Crystal  Symmetry  Case  Theory  Result
cubic In2O3  -  oxygen self-interstitial (O(i)), charge -2, atom: In with 7 O at 2.14 to 2.38 Å, 2.1 Å from the defect  r²SCAN  ground-state partial charge on indium from Bader analysis 1.96 e; In Bader charge variation ΔQ with respect to the perfect lattice 0.03 e
cubic InP  F-43m  phosphorus-site germanium (Ge(P)), charge state -1  r²SCAN  average partial charge from Bader analysis of 4 indium atoms 2.6 Å away from the defect center 0.69 e; average partial charge from Bader analysis of 12 phosphorus atoms 4.2 Å away from the defect center -0.84 e